First-principles data

Crystal; Symmetry; Case; Theory; Remark; Result
HfNiSi; F-43m; -; PW91; -; calculated smallest direct gap 1.150 eV
Mo2SSe3; P3m1; +1.5% shear strain between [1-100] and [11-20]; DFT-LDA; doubtful; electron effective mass 0.53 m_e
Fe2 Ni2 Pd1 Pt3; No. 25; uniaxial ε_[001] = -2.4%, ε⊥ = 0; EAM (force field); -; "energy relative to the unstrained cell 5.077 meV/atom; uniaxial stress, positive in tension -5.351 GPa"
Mg1 Te2 Zn1; No. 123; -; DFT (PBE); -; volume 25 Å³/atom
In3Ga2P2As3; R3m; -; r2SCAN meta-GGA; -; formation energy -0.4 eV/atom
V1 Zn3; No. 221; -; DFT (PBE); -; "elastic constant C44 88.53 GPa; Poisson's ratio (Hill average) 0.264; longitudinal speed of sound in a polycrystal 5.333 km/s; transverse speed of sound in a polycrystal 3.022 km/s; elastic Debye temperature 416.0 K"
Mo1 S10 Ta2 W2; -; freestanding sheet; DFT (PBEsol); -; work function 5.8 eV
PbGe2Te3; P-3m1; -; WC; -; calculated smallest direct gap 0.542 eV